Computed values

[r2SCAN+rVV10] the Wulff shape of polar orthorhombic (Pca21) ZrO2, polar axis c, bare, built from the faces (001), (010), (011), (100), (101), (110), (111) (remark: not checked against measurements): area share of the (101) faces = 0.0 %